With r2SCAN+rVV10, we obtain for one Ar atom in densified a-SiO2 (at one cell's lowest site, centred 2.98 Å from the nearest atom of the undisturbed glass, closest contact Ar to O 3.06 Å, at rest) (remark: the glass is a bond-switching model) a net charge on the Ar atom by Bader partitioning of 0.00 e, a maximum atomic displacement of the glass of 0.08 Å and a glass-network distortion energy ΔE_dist of 0.01 eV.

Calculations on aqueous-phase [NbOCl2(OH)2(H2O)]− (distorted octahedral, singlet) with ωB97M-V/SMD//B3LYP-D4 with no outer waters yield an E_HOMO of -9.891 eV, a LUMO energy level (E_LUMO, potentially a diffuse state) of 0.626 eV, a solvation free energy (continuum model) of -287.4 kJ mol⁻¹ and a dipole moment about the center of mass of 10.76 D.

Calculations on the Σ25 (430)[001] symmetric tilt grain boundary in fluorite NiSi2 with PBEsol (remark: not checked against measurements; may depend on the cell's size) yield a grain boundary energy of 0.854 J m-2.

With PBE0-D3(BJ)//ωB97X-D3(BJ), we obtain for the gas-phase reaction HfCl4 + Si(OH)(CH3)(OSiH3)2 → Hf(OSi(CH3)(OSiH3)2)Cl3 + HCl (second reactant: a molecular model of a silanol beside a methyl; surface modeled: a low-k organosilicate) (remark: not checked against measurements) a Δ_rH(298 K) of -14.3 kJ mol⁻¹.

Calculations on OH on clean monoclinic HfO2(001) (coverage 0.95 per nm², intact) with r2SCAN+rVV10 (remark: not checked against measurements; the surface is metastable, as it has a lower form; a bond of the surface opens) yield an adsorption energy E_ads (negative = exothermic) of -2.79 eV.

With rev-vdW-DF2, we obtain for SiClCH3(ads) → CH3(ads) + SiCl(ads) on δ-Ni2Si(100) with Ni termination, axes b < a < c (remark: not checked against measurements) a ΔE_rxn (species adsorbed separately) of 0.46 eV.

Calculations on a hydrogen interstitial in corundum (alumina) (charge 0, spin 1/2, about S6 symmetry, nucleus: O with 4 Al at 1.85 to 1.97 Å, 4.23 Å from the atom with the most spin, mean of 6 alike) with r2SCAN on HSE06 geometries (remark: this charge is never the stable one; in a test radical the isotropic part was over 25% off the all-electron value) yield an isotropic ¹⁷O HFCC of -1.67 MHz and an axial component of the ¹⁷O hyperfine tensor, (A∥ − A_iso)/2 of -0.34 MHz.

With harmonic transition-state theory on RPBE//rev-vdW-DF2, we obtain for CO2* → CO* + O* on Ru(10-15) precovered with 8.9 O/nm² (1.35 nm² cell) (remark: the barrier may be too high, as the path starts above the reactants' lowest state; the layer rearranges into a higher form than its reference, and a lower one may exist; the search may have missed a lower arrangement of the layer; the reactant is unbound in this method, so this means little) a base-10 logarithm of the forward reaction rate constant in s⁻¹ at 200 °C of -2.3, a base-10 logarithm of the forward reaction rate constant in s⁻¹ at 300 °C of 0.1 and a base-10 logarithm of the forward reaction rate constant in s⁻¹ at 400 °C of 1.8.

Calculations on the aqueous cleavage of the Si-O bond of Si(NH2)2(OH)-OSiH3 (a cluster model of silicon oxynitride) by HF2⁻ (3 further explicit waters, etchant at 1 mol/L, an alternative to the lowest path found, associative path) with LC-ωPBE-D3(BJ)/SMD//B3LYP-D4 (remark: this method missed its lab check) yield a maximum Gibbs energy rise from the reactants or any minimum to a later transition state at 25 °C of 81.6 kJ mol⁻¹.

With detailed balance with unit sticking on optB88-vdW//rev-vdW-DF2, we obtain for Al(CH3)2Br(ads) on Mo(111) (remark: the same calculation in rev-vdW-DF2 missed its lab check on binding energies) a desorption rate constant at 200 °C, log10(k/s⁻¹) of -15.3, a desorption rate constant at 300 °C, log10(k/s⁻¹) of -9.4 and a desorption rate constant at 400 °C, log10(k/s⁻¹) of -5.3.

With transition-state theory on optB88-vdW//r2SCAN+rVV10, we obtain for the reaction SiH(NMe2)3 → Si(NMe2)3* + H* (SiH(NMe2)3 = tris(dimethylamino)silane) on clean W(110) surface (1.13 nm² cell, gas at 10 Pa) (remark: r2SCAN+rVV10 missed its lab check on sticking probabilities; an upper limit; no saddle was found) a lg(r_net / s⁻¹) per site, competing pathways excluded, T = 150 °C of 4.3, a lg(r_net / s⁻¹) per site, competing pathways excluded, T = 250 °C of 4.3, a lg(r_net / s⁻¹) per site, competing pathways excluded, T = 350 °C of 4.2 and a lg(r_net / s⁻¹) per site, competing pathways excluded, T = 450 °C of 4.2.

With r2SCAN+rVV10, we obtain for Y-doped wurtzite AlN with Y on 16.7% of cation sites ((0001) film at 0% biaxial strain, one quasi-random Al40Y8N48 cell, uniform polarization reversal through the layered hexagonal structure) (remark: not checked against measurements) a polarisation switching barrier of 399.2 meV per formula unit and an E_reversed − E_initial (dopants fixed in place) of 5.3 meV per formula unit.

With ωB97X-D3(BJ), we obtain for gaseous TaH3 (name: tantalum trihydride) a zero-point energy correction of 0.432 eV.

Calculations on diffusion of the Ru vacancy along the Σ9 (221)[1-10] symmetric tilt grain boundary in CsCl-type RuAl with RPBE (remark: not checked against measurements) yield a point-defect segregation energy from bulk RuAl (negative if exothermic) of -0.75 eV.

With r2SCAN, we obtain for a random bcc Mo0.667Re0.333 alloy an average Bader charge of Mo of 0.26 e and an average Bader charge of Re of -0.52 e.

Calculations on an O atom (bonded to 2 In, 1 Ga and 1 Zn; 2.33 Å from the defect) at an O vacancy (charge 0; the missing O was bonded to 2 In, 1 Ga and 1 Zn; nearest metals In at 2.0 Å, In at 2.1 Å, Ga at 2.4 Å, Zn at 2.4 Å and In at 3.2 Å) in amorphous InGaZnO4 (a-InGaZnO4) with r2SCAN (remark: not checked against measurements; a learned potential made the glass; with the core hole its sign may differ) yield an O 1s binding energy shift in the initial-state approximation, relative to the O mean in the pristine film of 0.48 eV and an initial-state O 1s core-level shift (CLS) from the same atom's binding energy in the pristine structure of 0.47 eV.

With ωB97M-V//ωB97X-D3(BJ), we obtain for gaseous Ge(NCO)4 (name: tetrakis(isocyanato)germane) a N 2p component of the MO emptied upon vertical ionization of 63 %, an O 2p component of the MO emptied upon vertical ionization of 33 % and a r_rms of the orbital vacated on vertical ionisation of 2.7 Å.

With ωB97M-V/C-PCM//B3LYP-D4, we obtain for the aqueous oxidation of the Si-B bond of Si(OH)3-BH3⁻ (a cluster model of boron-doped silicon) by H2O2 (3 further explicit waters, etchant at 1 mol/L, one-step oxidation) (remark: this method missed its lab check; the change with temperature is unreliable; B3LYP-D4 and ωB97M-V disagree, so the saddle may be misplaced; probably too high, as this functional overestimates saddles with a long O-O bond) a log10 of the Eyring rate constant per bond (s⁻¹) at 80 °C and 1 M etchant of -8.6.

With HSE06-D3//r2SCAN+rVV10, we obtain for Mo(CO)6 adsorbed on hydroxylated hexagonal La2O3(0001) with 10.0 OH per nm² (coverage 0.83 per nm², intact) (remark: not checked against measurements; one of several forms of this termination; the surface is metastable, as it has a lower form; a bond of the surface opens) an adsorption energy E_ads (negative = exothermic) of -1.58 eV.

Calculations on the bcc Mo(110) / 28.3 O atoms per nm² / bcc W(110) junction (listed from the bottom up, strained by up to 0.3%, close-packed rows parallel) with r2SCAN + Landauer transport (remark: this method missed its lab check on sharp joins of pure metals; an idealized interface) yield a RA product of 35.6 fΩ m², a 1 − T̄ for electrons incident from the lower Mo (T̄ = mean transmission probability) of 97.6 %, a mean electron reflection probability for incidence from the upper W of 96.6 % and a Landauer conductance divided by cross-sectional area of 0.02725 ×10¹⁵ S/m².

With PBE0-D3(BJ)//ωB97X-D3(BJ), we obtain for the gas-phase ion-pair formation e⁻ + SeMe(SH) → SeMe⁺ + SH⁻ + e⁻ (remark: not checked against measurements) a thermochemical threshold at 0 K of 9.05 eV.

With rev-vdW-DF2//r2SCAN+rVV10, we obtain for the ligand transfer F* + HCl → Cl* + HF, which hands Cl to a top La atom (originally bonded to 9 F) on LaF3(0001) slab (1.33 nm² cell) (remark: not checked against measurements) an adsorption energy before reaction (negative if bound) of -0.48 eV, an overall reaction energy, separated reactants to separated products of -0.11 eV, a reaction energy to the adsorbed products, referenced to the separated reactants, excluding desorption of -0.57 eV and a desorption energy of the gaseous reaction product of 0.47 eV.

Calculations on an O atom (bonded to 2 In and 1 Ga; 3.47 Å from the defect) at interstitial H (charge -1; as H on metal; nearest metals In at 1.8 Å, In at 2.0 Å, Ga at 2.8 Å, In at 3.0 Å and Ga at 3.7 Å) in non-crystalline In-Ga oxide of metal composition In:Ga = 3:1 with r2SCAN (remark: not checked against measurements; a learned potential made the glass; usually not the lowest form at this charge; without the cell's charged background, about 0.2 eV higher per unit of positive charge; with the core hole its sign may differ) yield an O 1s binding energy shift in the initial-state approximation, relative to the O mean in the pristine film of -0.18 eV and an initial-state O 1s core-level shift (CLS) from the same atom's binding energy in the pristine structure of -0.11 eV.

With transition-state theory on r2SCAN+rVV10, we obtain for the reaction [C4H9S]* + MoCl5 → Cl* + [C4H9S]MoCl4 at a full inhibitor layer of butanethiol (bound by BuSH + OH* → C4H9S* + H2O; 5.6 per nm²) on Cu2O(100) model of the Cu native oxide, with 5.6 bridging OH sites per nm² (1.43 nm² cell, gas at 10 Pa) (remark: not checked against measurements; a higher saddle may lie on the way; a surface atom is drawn up, over an unknown barrier; from a constrained structure, not a true saddle; includes a rearrangement of the surface; the adsorbed precursor is ionized, so this holds only at about one per cell; the top may be a constrained point on the way into the layer; with estimated vibrations) an Arrhenius activation energy of the reaction from the adsorbed state at 400 °C of 2.32 eV, a log10 of the prefactor of the reaction from the adsorbed state in s⁻¹ at 400 °C of 12.8 and a log k (base 10, k in s⁻¹) for the surface reaction from the adsorbed state at 400 °C of -4.5.

With r2SCAN+rVV10//rev-vdW-DF2, we obtain for the surface reaction CH3CHNCH3_ads → CH3CNCH3_ads + H_ads on RhAl(110), Al/Rh termination (remark: not checked against measurements) a ΔE_rxn (species adsorbed separately) of -0.61 eV.

With LC-ωPBE-D3(BJ)/SMD//B3LYP-D4 with no outer waters, we obtain for the aqueous conversion of [Cu(C6H5O7)(H2O)]²⁻ (roughly tetrahedral, singlet, ligand bound by 1 alcohol OH and 2 carboxyl O, protonated at coordinated alcohol O) to [Cu(C6H5O7)(H2O)2]²⁻ (tetrahedral, singlet, ligand bound by 1 alcohol OH and 1 carboxyl O, protonated at coordinated alcohol O) (balanced by liquid water; ligand, in any protonation state: citrate) (remark: not checked against measurements) a standard ΔG at 25 °C of 12.5 kJ mol⁻¹.

With one-shot HSE06 on r2SCAN+rVV10 orbitals and geometries, we obtain for an isolated slab with 5 metal-atom layers built from bulk P21/c ZrO2 in the (111) orientation (with 6 H2O taken up on each face per 49 Å² cell) (remark: the same calculation in r2SCAN+rVV10 missed its lab check) a surface energy γ (mean of both faces, relative to the crystal and free H2O at 0 K) of -0.44 J m-2 and an E_ads per H2O on the clean slab (negative if exothermic) of -0.866 eV.

With PBE0-D3(BJ)//ωB97X-D3(BJ), we obtain for gaseous AsH2Ph (name: phenylarsine) (remark: not checked against measurements) an IP_vert of 9.07 eV and an adiabatic ionization energy of 8.30 eV.

With ωB97M-V//ωB97X-D3(BJ), we obtain for the gas-phase dissociative electron attachment e⁻ + Ga(CH2tBu)Cl2 → GaCl2⁻ + CH2tBu (remark: not checked against measurements) a thermochemical threshold at 0 K of 0.05 eV.

With RPBE//r2SCAN+rVV10, we obtain for the removal of one surface atom as Cu(g) on clean Cu(111) surface after uptake of 1.5 N atoms/nm² (0.66 nm² cell) (remark: not checked against measurements; an upper bound) an E_removal (easiest site found, any ligands from the surface) of 3.71 eV.

With r2SCAN, we obtain for an O atom (bonded to 1 In and 2 Ga; 3.16 Å from the defect) at an O vacancy (charge 0; the missing O was bonded to 2 In and 1 Ga; nearest metals Ga at 1.6 Å, In at 1.9 Å, In at 2.4 Å, Ga at 3.0 Å and Ga at 3.4 Å) in amorphous In-Ga oxide (In:Ga = 1:2) (remark: such values missed their lab check; a learned potential made the glass) a ¹⁷O quadrupolar coupling constant C_Q of 4.87 MHz and an EFG asymmetry parameter η of 0.45.

With r2SCAN + a Boltzmann size-effect model, we obtain for half-Heusler MgPtSb (F-43m) ((001) top surface, current in that plane and perpendicular to [110], single crystal with fully diffuse surfaces) (remark: not checked against measurements; its bulk resistivity comes from a calculation that missed its lab check) a ρ_film (5 nm, 295 K) of 23.2 uOhm cm, a ρ_film (10 nm, 295 K) of 17.6 uOhm cm and a ρ_film (20 nm, 295 K) of 14.5 uOhm cm.